First-principles data

Formula & Symmetry & System & Functional & Remark & Result \\
\hline
4Hb-TaS2 & P63/mmc & - & r²SCAN & - & electronic density of states near the Fermi level (within about 0.4 eV) 0.511 states/eV per atom \\
Sn$_2$GaAg & No. 123 & Ge$_{Sn}$ center, 12.5% Ge & WC & doubtful & electronic density of states near the Fermi level (within about 0.4 eV) 0.350 states/eV per atom \\
L12 PtNi3 & Pm-3m & Ga substituting for Pt, 1 in 8 & GGA-PBEsol & - & electronic density of states near the Fermi level (within about 0.4 eV) 1.470 states/eV per atom; DOS spin polarization near E$_F$ -49.22 %; total spin moment per cell 16.93 μ_B; max. atomic spin moment m$_s$ 0.654 μ_B \\
Nb2WSi6 & C222 & Al substituting for Si (next to 2 Nb, 9 Si and 3 W), 2.08% Al & GGA-PBEsol & - & electronic density of states near the Fermi level (within about 0.4 eV) 0.322 states/eV per atom \\
V3Ni & Pm-3n & Ti substituting for V, 1 in 24 & HSE & - & electronic density of states near the Fermi level (within about 0.4 eV) 0.767 states/eV per atom \\
GaPt$_6$Ti & No. 123 & Ga$_{Pt}^{0}$ center (next to 2 Ga, 8 Pt and 2 Ti), 32-atom cell & HSE & - & electronic density of states near the Fermi level (within about 0.4 eV) 0.261 states/eV per atom \\
Cu$_6$Mg$_6$Ca & No. 191 & V$_{Mg}^{0}$ center (14-fold site), 39-atom cell & HSE & - & electronic density of states near the Fermi level (within about 0.4 eV) 0.340 states/eV per atom \\
VWO$_4$ & No. 109 & - & r2SCAN-L & - & electronic density of states near the Fermi level (within about 0.4 eV) 0.382 states/eV per atom \\
tetragonal yttrium manganese nickel phosphide (Y$_{2}$MnNi$_{4}$P$_{3}$) & No. 115 & iron incorporated on the manganese sublattice, site fraction 1/4 & r2SCAN+rVV10 & - & electronic density of states near the Fermi level (within about 0.4 eV) 0.529 states/eV per atom; DOS spin polarization near E$_F$ -3.08 %; total spin moment per cell 14.68 μ_B; max. atomic spin moment m$_s$ 3.526 μ_B \\
2H-NbS$_2$ & - & Si$_{S}$ center, 1 in 16 & HSE & - & electronic density of states near the Fermi level (within about 0.4 eV) 0.352 states/eV per atom \\
L12 TaIr3 & Pm-3m & Bi substituting for Ta, 1 in 8 & rMS-RPBEl & - & electronic density of states near the Fermi level (within about 0.4 eV) 0.440 states/eV per atom \\
Ga$_2$ZnCoSc$_4$ & No. 166 & Zn$_{Co}^{0}$ center, 32-atom cell & r2SCAN+rVV10 & - & electronic density of states near the Fermi level (within about 0.4 eV) 0.467 states/eV per atom; DOS spin polarization near E$_F$ 4.20 %; total spin moment per cell 1.33 μ_B; max. atomic spin moment m$_s$ 1.656 μ_B \\
In5GaN5Sb & P3m1 & neutral N vacancy (site 2 of 5), 36-atom cell & HSE & - & electronic density of states near the Fermi level (within about 0.4 eV) 0.116 states/eV per atom \\
RuV$_{15}$ & No. 221 & Vac$_{V}^{0}$ center (site 4 of 4), 32-atom cell & vdW-DF-cx & - & electronic density of states near the Fermi level (within about 0.4 eV) 1.399 states/eV per atom \\
Sn$_4$NbS$_6$Se$_4$ & No. 156 & - & r2SCAN+rVV10 & - & electronic density of states near the Fermi level (within about 0.4 eV) 0.167 states/eV per atom \\
sudovikovite (PtSe$_2$) & - & Re$_{Pt}$ center, 1 in 9 & SCAN+rVV10 & - & electronic density of states near the Fermi level (within about 0.4 eV) 0.145 states/eV per atom; DOS spin polarization near E$_F$ -33.52 %; total spin moment per cell 2.986 μ_B; max. atomic spin moment m$_s$ 2.233 μ_B \\
ordered Ta$_{0.75}$Nb$_{0.25}$W & No. 47 & Cr$_{Nb}$ center, 1 in 4 & r²SCAN & - & electronic density of states near the Fermi level (within about 0.4 eV) 0.693 states/eV per atom \\
SnNi$_2$Hf$_2$(100) surface & No. 136 & 10.5 Å film & GGA-PBEsol & - & electronic density of states near the Fermi level (within about 0.4 eV) 0.666 states/eV per atom \\
Pd$_3$RhCa$_4$ & No. 123 & Rh$_{Pd}^{0}$ center (site 1 of 3), 32-atom cell & rev-vdW-DF2 & - & electronic density of states near the Fermi level (within about 0.4 eV) 0.413 states/eV per atom \\
Ta$_4$ZrC$_3$ & No. 194 & - & HSE & - & electronic density of states near the Fermi level (within about 0.4 eV) 0.332 states/eV per atom \\
PdPt$_2$Si$_4$ & No. 166 & Si$_{i}^{0}$ center, 28-atom cell & GGA-PBEsol & - & electronic density of states near the Fermi level (within about 0.4 eV) 0.285 states/eV per atom \\
Al$_4$Ru$_5$Mo & No. 123 & - & TM & - & electronic density of states near the Fermi level (within about 0.4 eV) 0.692 states/eV per atom \\
Au$_3$Sr$_7$ & No. 186 & - & mBEEF & - & electronic density of states near the Fermi level (within about 0.4 eV) 0.780 states/eV per atom \\
Ta2W2Se7Te & Pm & Fe substituting for Ta (next to 5 Se and 1 Te), 1 in 4 & BEEF-vdW & - & electronic density of states near the Fermi level (within about 0.4 eV) 0.352 states/eV per atom; DOS spin polarization near E$_F$ 19.88 %; max. atomic spin moment m$_s$ 1.606 μ_B \\